DFT results

## CrOBr, sheet
PBEsol results
electron affinity (EA): 4.72 eV

## ScCl₃, isolated sheet, on the lattice of FeCl3
LDA results
electron affinity (EA): 4.67 eV

## PtSnS₂Se₂, isolated sheet, +1.2% biaxial strain in its plane
PBE results
remark: doubtful
electron affinity (EA): 5.05 eV

## PtS₂, isolated sheet
PW91 results
electron affinity (EA): 4.69 eV

## PtHfS₄, isolated sheet, +0.5% biaxial strain in its plane
RPBE results
electron affinity (EA): 5.18 eV

## BN, isolated sheet
PBEsol results
electron affinity (EA): 1.24 eV

## Bi3Sb3Se2STe6, sheet, +4.5% uniaxial strain in its plane, at right angles to a shortest lattice vector, other dimensions held
PBE results
remark: doubtful
electron affinity (EA): 5.16 eV

## TiSSe, sheet
PBE results
remark: doubtful
electron affinity (EA): 5.71 eV